Relaxed structures from a DFT study of Sc on B's site at the coherent twin boundary on (111) in BP (F-43m); a rotation twin

They can include metastable forms, forms that only their symmetry keeps from distorting, and reference structures, such as a clean host or a free molecule. Many lattices were held, and may come from another functional. Learned potentials proposed many of the starting structures, and made any amorphous part.

A periodic cell with the fault and a point defect at one site (167 B, 168 P and 1 Sc atoms), relaxed in r2SCAN:
336
Lattice="9.6139 -5.5506 0 0 11.1011 0 0 0 36.678" pbc="T T T"
P 4.791 -2.743 1.894
P 8.008 -2.747 1.91
P 0.001 0.021 1.918
P 3.209 0.028 1.91
P 6.411 0.024 1.919
P 1.608 2.803 1.91
P 4.826 2.807 1.895
P 8.015 2.798 1.915
P 0.001 5.578 1.922
P 3.206 5.574 1.919
P 6.407 5.578 1.91
P 1.601 8.348 1.915
B 6.383 -3.66 2.528
B 3.234 1.891 2.528
B 1.608 -0.904 2.567
B 4.805 -0.9 2.568
B 8.013 -0.899 2.573
B 0.001 1.876 2.562
B 6.416 1.875 2.57
B 8.009 4.646 2.567
B 1.603 4.651 2.573
B 4.811 4.651 2.568
B 0.001 7.429 2.58
B 3.201 7.426 2.57
P 6.374 -3.656 4.467
P 1.607 -0.906 4.528
P 4.806 -0.899 4.534
P 8.013 -0.896 4.537
P 0.001 1.873 4.521
P 3.243 1.895 4.467
P 6.419 1.873 4.536
P 8.009 4.644 4.528
P 1.604 4.654 4.537
P 4.811 4.651 4.534
P 0.001 7.446 4.548
P 3.197 7.424 4.536
B 7.955 -4.584 5.077
B 1.662 0.967 5.077
B 3.207 -1.83 5.197
B 6.407 -1.823 5.182
B 4.82 0.95 5.186
B 8.022 0.954 5.2
B 0.002 3.718 5.178
B 3.21 3.728 5.182
B 6.41 3.72 5.198
B 1.594 6.505 5.2
B 4.797 6.5 5.186
B 0.001 9.298 5.228
P 1.965 1.028 6.963
P 7.65 6.58 6.962
P 0.002 3.702 7.136
P 3.207 -1.848 7.167
P 6.393 -1.802 7.155
P 4.875 0.939 7.163
P 8.035 0.952 7.168
P 3.223 3.748 7.155
P 6.41 3.703 7.168
P 1.581 6.503 7.168
P 4.74 6.488 7.163
P 0.001 9.381 7.211
B 4.805 -2.767 7.82
B 7.957 -2.743 7.786
B 3.325 -0.01 7.821
B 6.45 0.032 7.818
B 1.659 2.806 7.786
B 4.811 2.784 7.82
B 8.041 2.809 7.833
B 6.291 5.541 7.821
B 0.001 5.555 7.824
B 3.166 5.582 7.818
B 1.575 8.359 7.833
Sc 0 0.825 8.17
P 8.008 -2.806 9.809
P 3.216 -0.023 9.815
P 6.416 -0.026 9.812
P 1.609 2.744 9.809
P 4.817 2.75 9.812
P 8.01 2.738 9.828
P 0.002 5.533 9.812
P 3.201 5.524 9.812
P 6.401 5.528 9.815
P 1.607 8.288 9.827
P 4.799 8.3 9.812
P 0.002 10.928 10.257
B 6.398 -1.884 10.476
B 1.626 0.887 10.542
B 4.813 0.899 10.483
B 8.008 0.892 10.486
B 0.001 3.679 10.462
B 3.219 3.667 10.476
B 6.412 3.676 10.482
B 1.609 6.442 10.486
B 4.803 6.45 10.482
B 7.992 6.438 10.542
B 3.204 9.226 10.482
B 0.001 9.082 10.61
P 6.408 -1.88 12.444
P 4.813 0.901 12.447
P 0.001 3.672 12.436
P 3.209 3.67 12.444
P 6.41 3.674 12.445
P 4.804 6.451 12.447
P 3.207 9.225 12.445
P 1.63 0.911 12.485
P 8.014 0.892 12.453
P 1.603 6.442 12.453
P 7.987 6.461 12.485
P 0.002 9.156 12.529
B 4.809 -0.95 13.098
B 8.011 -0.957 13.096
B 0.001 1.827 13.103
B 3.223 1.83 13.126
B 6.413 1.823 13.1
B 1.606 4.593 13.096
B 4.808 4.6 13.097
B 8.009 4.59 13.115
B 3.204 7.374 13.1
B 6.394 7.381 13.126
B 1.607 10.14 13.115
B 0.002 7.331 13.159
P 8.013 -0.954 15.063
P 4.809 -0.95 15.062
P 0.001 1.827 15.065
P 3.216 1.83 15.078
P 6.412 1.826 15.064
P 1.604 4.596 15.063
P 4.808 4.601 15.062
P 8.01 4.598 15.072
P 0.002 7.352 15.097
P 3.205 7.376 15.064
P 6.401 7.38 15.078
P 1.607 10.149 15.072
B 8.011 -2.801 15.719
B 3.21 -0.024 15.721
B 6.412 -0.025 15.714
B 1.606 2.75 15.719
B 8.013 2.746 15.725
B 4.814 2.754 15.725
B 0.002 5.51 15.734
B 3.205 5.525 15.714
B 6.407 5.527 15.721
B 1.604 8.296 15.724
B 4.803 8.305 15.725
B 0.002 11.076 15.717
P 8.013 -2.796 17.68
P 3.208 -0.021 17.68
P 6.412 -0.021 17.676
P 1.604 2.754 17.68
P 4.812 2.757 17.682
P 8.012 2.753 17.682
P 0.002 5.521 17.688
P 3.206 5.529 17.676
P 6.409 5.53 17.68
P 1.605 8.304 17.682
P 4.805 8.307 17.682
P 0.002 11.081 17.678
B 6.41 -1.87 18.33
B 1.605 0.905 18.33
B 4.81 0.906 18.331
B 8.013 0.903 18.332
B 0.002 3.675 18.337
B 3.207 3.68 18.33
B 6.412 3.681 18.335
B 1.604 6.453 18.332
B 4.807 6.456 18.33
B 8.013 6.455 18.33
B 0.002 9.231 18.33
B 3.206 9.231 18.335
P 6.411 -1.866 20.29
P 1.605 0.909 20.29
P 4.81 0.909 20.29
P 8.013 0.908 20.291
P 0.002 3.682 20.294
P 3.207 3.685 20.29
P 6.412 3.685 20.293
P 1.605 6.459 20.291
P 4.808 6.46 20.29
P 8.014 6.46 20.29
P 0.002 9.235 20.29
P 3.206 9.235 20.292
B 4.809 -0.94 20.942
B 8.013 -0.941 20.943
B 0.002 1.834 20.943
B 3.207 1.835 20.941
B 6.411 1.835 20.943
B 1.604 4.61 20.943
B 4.809 4.611 20.943
B 8.014 4.611 20.943
B 0.002 7.385 20.941
B 3.206 7.385 20.943
B 6.411 7.386 20.941
B 1.604 10.161 20.943
P 4.809 -0.935 22.901
P 8.014 -0.936 22.901
P 0.002 1.839 22.902
P 3.207 1.84 22.9
P 6.412 1.84 22.901
P 1.605 4.615 22.901
P 4.809 4.615 22.901
P 8.014 4.615 22.901
P 0.002 7.39 22.901
P 3.207 7.39 22.901
P 6.411 7.39 22.9
P 1.604 10.166 22.901
B 8.013 -2.785 23.552
B 3.207 -0.009 23.552
B 6.411 -0.01 23.553
B 1.605 2.766 23.552
B 4.809 2.766 23.552
B 8.014 2.766 23.552
B 0.002 5.541 23.552
B 3.207 5.541 23.553
B 6.411 5.541 23.552
B 1.604 8.316 23.552
B 4.809 8.316 23.552
B 0.002 11.091 23.553
P 8.013 -2.78 25.51
P 3.207 -0.004 25.51
P 6.412 -0.004 25.51
P 1.605 2.771 25.51
P 4.809 2.771 25.51
P 8.014 2.771 25.51
P 0.002 5.546 25.51
P 3.207 5.546 25.51
P 6.411 5.546 25.51
P 1.604 8.322 25.51
P 4.809 8.322 25.51
P 0.002 11.097 25.51
B 6.411 -1.854 26.163
B 1.604 0.922 26.163
B 4.809 0.922 26.163
B 8.014 0.922 26.163
B 0.002 3.697 26.163
B 3.207 3.697 26.163
B 6.411 3.697 26.163
B 1.604 6.472 26.163
B 4.809 6.472 26.163
B 8.013 6.472 26.163
B 0.002 9.248 26.163
B 3.206 9.248 26.163
P 8.013 -4.622 28.145
P 3.206 -1.847 28.145
P 6.411 -1.847 28.145
P 1.604 0.928 28.145
P 4.809 0.928 28.145
P 8.013 0.928 28.145
P 0.001 3.703 28.145
P 3.206 3.703 28.145
P 6.411 3.703 28.145
P 1.604 6.478 28.145
P 4.808 6.478 28.145
P 0.001 9.254 28.145
B 4.808 -2.771 28.802
B 8.013 -2.771 28.802
B 0.002 0.005 28.801
B 3.206 0.004 28.802
B 6.411 0.004 28.802
B 1.604 2.779 28.802
B 4.809 2.779 28.802
B 8.013 2.779 28.802
B 0.002 5.555 28.802
B 3.206 5.555 28.802
B 6.411 5.555 28.802
B 1.604 8.33 28.802
P 4.808 -2.767 30.758
P 8.013 -2.766 30.759
P 0.002 0.01 30.757
P 3.206 0.009 30.758
P 6.411 0.009 30.758
P 1.604 2.784 30.758
P 4.809 2.784 30.758
P 8.013 2.784 30.758
P 0.001 5.559 30.758
P 3.206 5.559 30.758
P 6.411 5.559 30.758
P 1.603 8.335 30.758
B 6.411 -3.69 31.41
B 1.603 -0.914 31.408
B 4.808 -0.915 31.409
B 8.013 -0.915 31.41
B 0.002 1.861 31.41
B 3.206 1.86 31.41
B 6.411 1.86 31.409
B 1.604 4.636 31.41
B 4.808 4.636 31.409
B 8.014 4.636 31.408
B 0.001 7.411 31.41
B 3.206 7.41 31.409
P 6.411 -3.686 33.37
P 1.602 -0.91 33.366
P 4.808 -0.91 33.368
P 8.013 -0.91 33.368
P 0.002 1.866 33.369
P 3.207 1.865 33.369
P 6.412 1.865 33.368
P 1.604 4.64 33.369
P 4.809 4.64 33.368
P 8.015 4.641 33.366
P 0.002 7.415 33.37
P 3.205 7.415 33.368
B 8.014 -4.609 34.021
B 3.203 -1.833 34.016
B 6.41 -1.834 34.02
B 1.604 0.941 34.021
B 4.81 0.941 34.02
B 8.013 0.94 34.022
B 0.002 3.717 34.02
B 3.207 3.717 34.02
B 6.414 3.717 34.016
B 1.604 6.491 34.022
B 4.808 6.491 34.02
B 0.002 9.267 34.021
P 8.013 -4.605 35.981
P 3.201 -1.828 35.972
P 6.408 -1.829 35.979
P 1.603 0.946 35.981
P 4.811 0.946 35.979
P 8.014 0.944 35.982
P 0.002 3.722 35.98
P 3.209 3.721 35.979
P 6.416 3.722 35.972
P 1.604 6.495 35.982
P 4.806 6.496 35.979
P 0.001 9.27 35.981
B 8.013 -2.752 36.63
B 4.798 -2.75 36.62
B 0.002 0.02 36.635
B 3.207 0.021 36.629
B 6.411 0.021 36.635
B 1.604 2.799 36.63
B 4.819 2.801 36.62
B 8.014 2.795 36.632
B 0.002 5.572 36.637
B 3.206 5.571 36.635
B 6.41 5.571 36.629
B 1.603 8.346 36.632

A periodic cell with the fault and a point defect at one site (167 B, 168 P and 1 Sc atoms), relaxed in r2SCAN:
336
Lattice="9.6139 -5.5506 0 0 11.1011 0 0 0 36.678" pbc="T T T"
P 7.987 -2.787 1.911
P 3.185 -0.01 1.917
P 6.389 -0.012 1.92
P 9.596 -0.031 1.896
P 1.585 2.762 1.917
P 4.784 2.761 1.924
P 7.991 2.757 1.912
P 3.185 5.538 1.92
P 6.384 5.54 1.912
P 9.597 5.54 1.92
P 1.581 8.309 1.911
P 4.771 8.324 1.896
B 9.594 1.806 2.53
B 6.362 7.404 2.53
B 9.595 -3.708 2.569
B 4.784 -0.933 2.572
B 7.992 -0.94 2.569
B 3.181 1.836 2.582
B 6.388 1.837 2.574
B 1.585 4.608 2.571
B 4.786 4.612 2.574
B 7.991 4.612 2.564
B 3.182 7.39 2.57
B 1.587 10.162 2.569
P 9.596 -3.706 4.529
P 4.783 -0.929 4.538
P 7.992 -0.94 4.535
P 6.385 1.836 4.538
P 9.595 1.796 4.469
P 1.588 4.606 4.538
P 4.783 4.611 4.538
P 7.993 4.614 4.522
P 3.182 7.39 4.536
P 6.353 7.411 4.469
P 1.588 10.163 4.53
P 3.167 1.828 4.551
B 9.608 3.629 5.079
B 7.947 6.506 5.079
B 6.383 -1.852 5.187
B 9.597 -1.859 5.199
B 1.562 0.902 5.229
B 4.779 0.919 5.202
B 7.991 0.908 5.183
B 3.186 3.678 5.202
B 6.395 3.692 5.18
B 1.588 6.453 5.187
B 4.782 6.465 5.183
B 3.188 9.241 5.199
P 7.742 -4.364 6.964
P 0.092 8.886 6.964
P 6.408 3.7 7.138
P 9.612 -1.851 7.169
P 6.365 -1.798 7.165
P 1.492 0.861 7.213
P 4.773 0.932 7.17
P 7.98 0.887 7.157
P 3.194 3.668 7.17
P 1.625 6.411 7.165
P 4.758 6.467 7.156
P 3.204 9.249 7.169
B 7.961 -2.666 7.822
B 3.163 0.008 7.834
B 6.363 0.019 7.82
B 9.609 -0.007 7.822
B 1.589 2.735 7.834
B 8.013 2.711 7.787
B 4.804 2.774 7.825
B 3.198 5.501 7.82
B 6.354 5.583 7.787
B 1.672 8.227 7.822
B 4.799 8.325 7.821
Sc 8.902 5.139 8.17
P 4.826 -2.754 9.813
P 8.027 -2.755 9.816
P 3.24 0.017 9.829
P 6.431 0.018 9.813
P 1.634 2.797 9.829
P 4.824 2.785 9.814
P 8.043 2.788 9.811
P 0.028 5.556 9.813
P 3.231 5.56 9.813
P 6.435 5.572 9.81
P 1.628 8.329 9.817
P 0.151 0.088 10.257
B 8.035 -4.587 10.543
B 3.226 -1.835 10.483
B 6.43 -1.832 10.483
B 4.839 0.939 10.487
B 8.048 0.932 10.477
B 0.023 3.712 10.483
B 3.232 3.722 10.487
B 6.429 3.712 10.464
B 1.628 6.485 10.483
B 4.831 6.504 10.477
B 0.045 9.252 10.543
B 1.75 1.01 10.61
P 3.229 -1.837 12.446
P 6.43 -1.833 12.448
P 8.04 0.939 12.445
P 0.023 3.715 12.446
P 6.435 3.716 12.438
P 1.627 6.485 12.448
P 4.833 6.494 12.445
P 8.013 -4.595 12.486
P 4.837 0.943 12.454
P 1.686 0.973 12.53
P 3.235 3.718 12.454
P 0.027 9.237 12.486
B 6.42 -3.675 13.127
B 1.636 -0.909 13.116
B 4.83 -0.909 13.101
B 8.034 -0.911 13.099
B 0.03 1.872 13.116
B 6.439 1.865 13.097
B 1.628 4.638 13.101
B 4.835 4.644 13.097
B 8.033 4.638 13.105
B 0.027 7.397 13.127
B 3.228 7.414 13.099
B 3.266 1.886 13.159
P 6.423 -3.68 15.079
P 1.629 -0.913 15.073
P 4.829 -0.911 15.065
P 8.034 -0.911 15.063
P 0.023 1.868 15.073
P 3.248 1.875 15.098
P 6.436 1.866 15.064
P 1.625 4.638 15.065
P 4.834 4.641 15.064
P 8.033 4.638 15.067
P 0.024 7.404 15.079
P 3.228 7.413 15.063
B 4.824 -2.759 15.726
B 8.032 -2.759 15.722
B 0.023 0.014 15.718
B 3.231 0.016 15.726
B 6.432 0.014 15.716
B 1.629 2.791 15.726
B 4.843 2.796 15.735
B 8.036 2.787 15.72
B 0.022 5.557 15.726
B 3.228 5.563 15.716
B 6.431 5.566 15.72
B 1.626 8.336 15.722
P 4.823 -2.762 17.683
P 8.03 -2.762 17.681
P 0.019 0.011 17.679
P 3.225 0.011 17.684
P 6.429 0.012 17.678
P 1.622 2.788 17.684
P 4.834 2.791 17.689
P 8.031 2.787 17.681
P 0.019 5.558 17.683
P 3.224 5.562 17.678
P 6.429 5.562 17.681
P 1.623 8.336 17.681
B 8.03 -4.614 18.331
B 3.222 -1.839 18.336
B 6.426 -1.838 18.332
B 1.621 0.936 18.332
B 4.827 0.937 18.333
B 8.03 0.935 18.332
B 0.018 3.71 18.336
B 3.225 3.712 18.333
B 6.432 3.714 18.339
B 1.621 6.485 18.332
B 4.825 6.487 18.332
B 0.019 9.261 18.331
P 8.027 -4.617 20.291
P 3.219 -1.842 20.294
P 6.424 -1.841 20.291
P 1.617 0.933 20.292
P 4.823 0.934 20.292
P 8.026 0.933 20.291
P 0.015 3.708 20.294
P 3.22 3.71 20.292
P 6.427 3.71 20.295
P 1.618 6.483 20.291
P 4.822 6.484 20.291
P 0.015 9.259 20.291
B 6.423 -3.692 20.942
B 1.616 -0.917 20.944
B 4.821 -0.917 20.944
B 8.025 -0.917 20.944
B 0.014 1.858 20.944
B 3.219 1.858 20.943
B 6.424 1.858 20.944
B 1.616 4.633 20.944
B 4.822 4.634 20.944
B 8.027 4.634 20.945
B 0.014 7.408 20.943
B 3.218 7.408 20.944
P 6.419 -3.695 22.902
P 1.612 -0.92 22.903
P 4.817 -0.92 22.903
P 8.021 -0.92 22.902
P 0.01 1.855 22.903
P 3.215 1.855 22.902
P 6.42 1.855 22.903
P 1.613 4.631 22.903
P 4.817 4.631 22.903
P 8.023 4.631 22.903
P 0.01 7.406 22.902
P 3.215 7.406 22.903
B 4.816 -2.771 23.554
B 8.021 -2.771 23.554
B 0.01 0.005 23.555
B 3.214 0.005 23.554
B 6.418 0.005 23.554
B 1.612 2.78 23.554
B 4.816 2.78 23.554
B 8.021 2.78 23.554
B 0.009 5.555 23.554
B 3.214 5.555 23.554
B 6.419 5.555 23.554
B 1.612 8.33 23.554
P 4.812 -2.774 25.512
P 8.016 -2.773 25.512
P 0.005 0.002 25.512
P 3.21 0.002 25.512
P 6.414 0.002 25.512
P 1.607 2.777 25.512
P 4.812 2.777 25.512
P 8.017 2.777 25.512
P 0.005 5.552 25.512
P 3.21 5.552 25.512
P 6.414 5.553 25.512
P 1.607 8.328 25.512
B 8.016 -4.624 26.165
B 3.209 -1.849 26.165
B 6.413 -1.849 26.165
B 1.606 0.926 26.165
B 4.811 0.926 26.165
B 8.016 0.926 26.165
B 0.004 3.702 26.165
B 3.209 3.702 26.165
B 6.413 3.702 26.165
B 1.606 6.477 26.165
B 4.811 6.477 26.165
B 0.004 9.252 26.165
P 6.408 -1.852 28.147
P 9.613 -1.852 28.147
P 1.601 0.923 28.147
P 4.806 0.923 28.147
P 8.01 0.923 28.147
P 3.203 3.698 28.147
P 6.408 3.698 28.147
P 9.613 3.698 28.147
P 1.601 6.474 28.147
P 4.806 6.474 28.147
P 8.01 6.474 28.147
P 3.203 9.249 28.147
B 8.01 -2.778 28.804
B 3.203 -0.002 28.804
B 6.407 -0.002 28.803
B 9.612 -0.003 28.804
B 1.6 2.773 28.804
B 4.805 2.773 28.804
B 8.01 2.773 28.804
B 3.203 5.548 28.803
B 6.407 5.548 28.804
B 9.612 5.548 28.803
B 1.6 8.323 28.804
B 4.805 8.323 28.804
P 8.005 -2.781 30.76
P 3.198 -0.005 30.76
P 6.403 -0.005 30.759
P 9.608 -0.005 30.76
P 1.596 2.77 30.76
P 4.801 2.77 30.76
P 8.005 2.77 30.76
P 3.199 5.545 30.759
P 6.403 5.545 30.76
P 9.607 5.545 30.759
P 1.596 8.321 30.76
P 4.801 8.321 30.76
B 9.607 -3.707 31.41
B 4.8 -0.93 31.411
B 8.005 -0.931 31.411
B 3.198 1.845 31.412
B 6.402 1.844 31.411
B 9.607 1.845 31.412
B 1.596 4.62 31.411
B 4.8 4.62 31.411
B 8.004 4.62 31.412
B 3.198 7.395 31.411
B 6.402 7.395 31.412
B 1.594 10.171 31.41
P 9.603 -3.71 33.368
P 4.795 -0.932 33.37
P 8.001 -0.934 33.369
P 3.194 1.842 33.371
P 6.398 1.842 33.37
P 9.603 1.842 33.371
P 1.592 4.617 33.37
P 4.795 4.617 33.37
P 8 4.617 33.371
P 3.193 7.393 33.369
P 6.398 7.393 33.371
P 1.59 10.169 33.368
B 6.397 -1.858 34.022
B 9.603 -1.862 34.017
B 1.59 0.917 34.022
B 4.796 0.917 34.023
B 7.999 0.916 34.022
B 3.193 3.692 34.023
B 6.396 3.691 34.022
B 9.602 3.692 34.023
B 1.591 6.466 34.022
B 4.794 6.467 34.022
B 8 6.467 34.023
B 3.19 9.245 34.017
P 6.392 -1.859 35.98
P 9.599 -1.866 35.973
P 1.587 0.915 35.982
P 4.791 0.915 35.984
P 7.996 0.912 35.981
P 3.19 3.69 35.984
P 6.391 3.689 35.981
P 9.597 3.69 35.983
P 1.587 6.463 35.98
P 4.789 6.467 35.981
P 7.995 6.465 35.983
P 3.184 9.244 35.973
B 7.995 -2.785 36.631
B 3.189 -0.01 36.634
B 6.393 -0.011 36.636
B 9.598 -0.022 36.622
B 1.587 2.764 36.634
B 4.79 2.764 36.639
B 7.993 2.763 36.632
B 3.189 5.54 36.636
B 6.391 5.539 36.632
B 9.598 5.54 36.637
B 1.587 8.314 36.631
B 4.781 8.321 36.622

A periodic cell with the fault and a point defect at one site (167 B, 168 P and 1 Sc atoms), relaxed in r2SCAN:
336
Lattice="9.6139 -5.5506 0 0 11.1011 0 0 0 36.678" pbc="T T T"
P 4.797 -2.769 1.926
P 8.009 -2.777 1.943
P 3.206 0.003 1.942
P 6.41 0 1.939
P 1.606 2.774 1.943
P 4.818 2.781 1.926
P 8.015 2.773 1.943
P 0.001 5.538 1.926
P 3.205 5.55 1.939
P 6.409 5.554 1.943
P 1.6 8.323 1.942
P 0.001 0 1.951
B 6.392 -3.69 2.575
B 1.598 -0.923 2.607
B 4.806 -0.924 2.592
B 8.012 -0.928 2.592
B 0.001 1.844 2.607
B 3.224 1.86 2.575
B 6.413 1.851 2.592
B 1.604 4.622 2.592
B 4.81 4.627 2.592
B 8.018 4.628 2.607
B 0.001 7.379 2.575
B 3.203 7.402 2.592
P 6.379 -3.682 4.525
P 3.238 1.868 4.525
P 0.002 7.363 4.525
P 1.621 -0.936 4.584
P 4.81 -0.921 4.555
P 8.009 -0.927 4.555
P 6.414 1.846 4.555
P 0.002 1.869 4.584
P 1.609 4.623 4.555
P 4.807 4.629 4.555
P 7.996 4.615 4.584
P 3.203 7.397 4.555
B 7.939 -4.583 5.202
B 3.219 -1.858 5.224
B 6.404 -1.841 5.213
B 4.82 0.926 5.213
B 8.009 0.914 5.213
B 1.678 0.967 5.202
B 0.002 3.715 5.224
B 3.213 3.709 5.213
B 6.398 3.692 5.224
B 1.609 6.464 5.213
B 4.797 6.476 5.213
B 0.002 9.165 5.202
Sc 0.003 -0.001 6.906
P 7.633 -4.407 7.146
P 1.986 1.144 7.146
P 0.002 8.81 7.146
P 3.213 -1.855 7.182
P 6.374 -1.799 7.182
P 4.873 0.93 7.182
P 7.988 0.866 7.182
P 0.002 3.707 7.182
P 6.405 3.696 7.182
P 3.244 3.751 7.182
P 1.631 6.416 7.182
P 4.746 6.481 7.182
B 4.807 -2.775 7.837
B 6.412 -0.001 7.837
B 4.811 2.775 7.836
B 0.002 5.547 7.836
B 3.207 5.55 7.837
B 7.961 -2.668 7.854
B 3.328 -0.01 7.855
B 7.946 2.675 7.855
B 1.657 2.883 7.855
B 6.291 5.541 7.854
B 1.673 8.225 7.855
P 0.003 -0.001 9.701
P 4.811 -2.777 9.824
P 8.006 -2.769 9.826
P 3.217 0.003 9.827
P 6.412 -0.001 9.822
P 1.613 2.781 9.826
P 4.809 2.774 9.823
P 8.013 2.764 9.826
P 3.207 5.55 9.822
P 0.003 5.551 9.823
P 6.402 5.554 9.826
P 1.607 8.314 9.826
B 8.031 -4.636 10.447
B 1.588 0.915 10.448
B 0.003 9.269 10.448
B 3.21 -1.852 10.476
B 6.41 -1.848 10.485
B 4.813 0.925 10.485
B 8.013 0.921 10.485
B 0.003 3.702 10.476
B 3.21 3.702 10.485
B 6.409 3.698 10.476
B 1.606 6.471 10.485
B 4.806 6.475 10.485
P 8.015 -4.627 12.414
P 3.206 -1.85 12.436
P 6.409 -1.85 12.441
P 1.604 0.924 12.414
P 4.811 0.926 12.441
P 8.015 0.922 12.441
P 0.002 3.699 12.436
P 3.209 3.7 12.441
P 6.412 3.7 12.436
P 1.604 6.473 12.441
P 4.808 6.477 12.441
P 0.002 9.252 12.414
B 6.415 -3.703 13.086
B 1.602 -0.924 13.078
B 4.808 -0.925 13.091
B 8.014 -0.927 13.091
B 0.002 1.846 13.078
B 3.204 1.848 13.086
B 6.413 1.85 13.091
B 1.605 4.624 13.091
B 4.81 4.626 13.091
B 8.017 4.627 13.078
B 0.002 7.404 13.086
B 3.206 7.401 13.091
P 6.412 -3.701 15.048
P 1.603 -0.924 15.043
P 0.002 1.848 15.043
P 3.205 1.849 15.048
P 8.015 4.626 15.043
P 0.002 7.402 15.048
P 4.808 -0.925 15.051
P 8.014 -0.926 15.051
P 6.412 1.851 15.051
P 1.604 4.624 15.051
P 4.81 4.626 15.051
P 3.206 7.401 15.051
B 4.809 -2.776 15.703
B 8.014 -2.777 15.702
B 0.002 0 15.7
B 3.205 0 15.702
B 6.411 0 15.704
B 1.603 2.774 15.702
B 4.808 2.775 15.703
B 8.014 2.777 15.702
B 0.002 5.551 15.703
B 3.206 5.55 15.704
B 6.413 5.55 15.702
B 1.603 8.327 15.702
P 4.809 -2.775 17.665
P 8.013 -2.776 17.664
P 0.001 0 17.663
P 3.205 0 17.664
P 6.411 0 17.665
P 1.603 2.775 17.664
P 4.808 2.775 17.665
P 8.013 2.776 17.664
P 0.001 5.551 17.665
P 3.206 5.551 17.665
P 6.412 5.551 17.664
P 1.603 8.327 17.664
B 8.013 -4.625 18.318
B 6.411 -1.85 18.318
B 3.206 -1.85 18.318
B 1.603 0.925 18.318
B 4.808 0.925 18.318
B 8.013 0.926 18.318
B 0.001 3.7 18.318
B 3.205 3.7 18.318
B 6.41 3.701 18.318
B 1.603 6.477 18.318
B 4.808 6.476 18.318
B 0.001 9.252 18.318
P 8.013 -4.625 20.28
P 3.206 -1.85 20.28
P 6.41 -1.85 20.28
P 1.603 0.926 20.28
P 4.808 0.925 20.28
P 8.013 0.926 20.28
P 0.001 3.701 20.28
P 3.205 3.701 20.28
P 6.41 3.701 20.28
P 1.603 6.476 20.28
P 4.808 6.476 20.28
P 0.001 9.252 20.28
B 6.41 -3.7 20.934
B 1.603 -0.925 20.934
B 4.808 -0.925 20.934
B 8.012 -0.925 20.934
B 0.001 1.851 20.934
B 3.205 1.851 20.934
B 6.41 1.851 20.934
B 1.603 4.626 20.934
B 4.808 4.626 20.934
B 8.012 4.626 20.934
B 0.001 7.402 20.934
B 3.205 7.401 20.934
P 6.41 -3.7 22.896
P 1.603 -0.924 22.896
P 4.808 -0.924 22.896
P 8.012 -0.924 22.896
P 0 1.851 22.896
P 3.205 1.851 22.896
P 6.41 1.851 22.896
P 1.603 4.626 22.896
P 4.807 4.626 22.896
P 8.012 4.626 22.896
P 0 7.402 22.896
P 3.205 7.401 22.896
B 4.807 -2.775 23.549
B 8.012 -2.775 23.55
B 0 0.001 23.55
B 3.205 0.001 23.55
B 6.41 0.001 23.55
B 1.602 2.776 23.55
B 4.807 2.776 23.55
B 8.012 2.776 23.55
B 0 5.551 23.55
B 3.205 5.551 23.55
B 6.409 5.551 23.55
B 1.603 8.326 23.55
P 4.807 -2.775 25.51
P 8.012 -2.775 25.51
P 0 0 25.511
P 3.205 0.001 25.51
P 6.409 0.001 25.51
P 1.602 2.776 25.51
P 4.807 2.776 25.51
P 8.011 2.776 25.51
P 0 5.551 25.51
P 3.205 5.551 25.51
P 6.409 5.551 25.51
P 1.602 8.326 25.51
B 8.011 -4.625 26.166
B 3.204 -1.85 26.166
B 6.409 -1.85 26.166
B 1.602 0.926 26.166
B 4.807 0.926 26.166
B 8.011 0.926 26.166
B 0 3.701 26.166
B 3.204 3.701 26.166
B 6.409 3.701 26.166
B 1.602 6.476 26.166
B 4.807 6.476 26.166
B 0 9.251 26.166
P 8.011 -4.625 28.151
P 3.204 -1.85 28.151
P 6.409 -1.85 28.151
P 1.602 0.926 28.151
P 4.807 0.925 28.151
P 8.011 0.926 28.151
P 0 3.701 28.151
P 3.204 3.701 28.151
P 6.409 3.701 28.151
P 1.602 6.476 28.151
P 4.807 6.476 28.151
P 0 9.251 28.151
B 4.807 -2.775 28.81
B 8.011 -2.775 28.81
B 0 0 28.809
B 3.204 0 28.81
B 6.409 0 28.81
B 1.602 2.776 28.81
B 4.807 2.776 28.81
B 8.011 2.776 28.81
B 0 5.551 28.81
B 3.204 5.551 28.81
B 6.409 5.551 28.81
B 1.602 8.326 28.81
P 4.807 -2.775 30.769
P 8.011 -2.775 30.769
P -0.001 0 30.767
P 3.204 0 30.769
P 6.409 0 30.769
P 1.602 2.775 30.769
P 4.806 2.775 30.769
P 8.011 2.776 30.769
P 0 5.551 30.769
P 3.204 5.551 30.769
P 6.409 5.551 30.769
P 1.602 8.326 30.769
B 6.409 -3.7 31.423
B 1.601 -0.924 31.422
B 4.807 -0.925 31.423
B 8.011 -0.924 31.423
B -0.001 1.85 31.422
B 3.204 1.85 31.423
B 6.409 1.85 31.423
B 1.602 4.626 31.423
B 4.806 4.626 31.423
B 8.012 4.626 31.422
B 0 7.401 31.423
B 3.204 7.401 31.423
P 6.409 -3.7 33.385
P 1.601 -0.924 33.383
P 4.807 -0.925 33.384
P 8.011 -0.925 33.385
P -0.001 1.849 33.383
P 3.204 1.85 33.385
P 6.409 1.85 33.385
P 1.602 4.626 33.385
P 4.807 4.626 33.384
P 8.012 4.626 33.383
P 0 7.402 33.385
P 3.204 7.401 33.384
B 8.012 -4.626 34.04
B 6.41 -1.85 34.039
B 3.203 -1.849 34.036
B 1.601 0.925 34.039
B 4.806 0.925 34.039
B 8.011 0.926 34.039
B 0 3.699 34.036
B 3.204 3.7 34.039
B 6.411 3.701 34.036
B 1.602 6.476 34.039
B 4.807 6.475 34.039
B 0 9.252 34.039
P 8.012 -4.626 36.003
P 6.409 -1.85 36.001
P 3.202 -1.849 35.996
P 1.601 0.924 36.003
P 4.807 0.925 36.001
P 8.012 0.925 36.001
P 0 3.697 35.996
P 3.205 3.7 36.001
P 6.412 3.702 35.996
P 1.602 6.476 36.001
P 4.807 6.476 36.001
P 0 9.252 36.003
B 4.802 -2.772 36.648
B 4.813 2.778 36.647
B 0 5.544 36.648
B 8.014 -2.777 36.656
B 0 0 36.661
B 3.203 -0.001 36.656
B 6.41 0 36.655
B 1.6 2.773 36.656
B 8.012 2.778 36.656
B 6.412 5.549 36.656
B 3.205 5.55 36.655
B 1.603 8.328 36.656
